- Mn2FeAl3 (P4/mmm), (101) surface, 8.1 Å film: PBEsol electron work function 4.2 eV
- orthorhombic HfTi2N2 (100) (Immm), 6.2 Å slab: HSE06 electron work function 3.1 eV
- tetragonal AuAg2S2 (101) (I4/mmm), 3.6 Å slab: r2SCAN electron work function 5.9 eV
- Nb3AsP2 (Fdd2), (010) surface, 10.7 Å film: PBEsol electron work function 4.0 eV
- rhombohedral IrCo3Ni (11-20) (R3m), 6.4 Å slab: r2SCAN electron work function 4.5 eV
- Nb5In (P4/mmm), (110) surface, 9.6 Å film: optB88-vdW electron work function 4.8 eV
- Hf3SSe2Te3, atomically thin sheet: LDA electron work function 5.0 eV
- Pt2STe3 (C2/m), sheet, 2 layers: rVV10 electron work function 4.7 eV
- tetragonal Zr2Ni2GeSb (110) (I-42d), 6.3 Å slab: HSE06 electron work function 4.0 eV
- Sr2TcO4, slab model of the (001) surface, thickness ≈ 13 Å, Pb substituted for the outermost Sr: LDA electron work function 2.8 eV
- tetragonal SrCuGaN (100) (P4/nmm), 11.2 Å slab: OFR2 electron work function 2.7 eV
- tetragonal MoPt2Ag (110) (P4/mmm), 5.9 Å slab: HSE06 electron work function 4.8 eV
- Ti4AlGeN2 (P-6m2), (11-20) surface, 4.5 Å film: HSE06 electron work function 3.5 eV
- LiCrSe2, (11-20) film, about 7 Å thick ({110} on the underlying cubic axes), with Cu for the outermost Li: PBEsol electron work function 4.9 eV
- monoclinic Ti3Pd7 (100) (C2/m), 20.6 Å slab: HSE06 electron work function 3.5 eV
- rhombohedral PtAgCu2 (11-20) (R-3m), 6.8 Å slab: PBEsol electron work function 4.6 eV
- orthorhombic Mn3Pt2Ni5 (110) (Pmmm), 6.3 Å slab: HSE06 (remark: doubtful: the k-mesh, or the interpolation on it, may be too coarse) electron work function 4.4 eV
- Ti2NbGe6, slab model of the (001) surface, ~14 Å slab cut parallel to {0001} of the hexagonal parent structure, with Mo occupying the outermost Ti sites: PBEsol electron work function 4.6 eV
- orthorhombic Ag5Cu4 (010) (Fmmm), 6.1 Å slab: r2SCAN electron work function 4.4 eV
- Sc5PtAu4 (P4/mmm), (110) surface, 9.4 Å film: vdW-DF-cx electron work function 3.0 eV
- tetragonal BaIn3Bi (100) (I4mm), 9.8 Å slab: LDA (remark: doubtful: the cells may differ in a second way, such as a distortion that only some of them made, so their differences needn't come from the stated change) electron work function 3.9 eV
- tetragonal TiRhCu (110) (I4mm), 8.9 Å slab: PBEsol electron work function 4.6 eV
- monoclinic Sr6N2OF3 (010) (C2/m), 11.1 Å slab: HSE06 electron work function 2.8 eV
- tetragonal ScHfCoZn (110) (P4mm), 4.5 Å slab: PBEsol electron work function 3.8 eV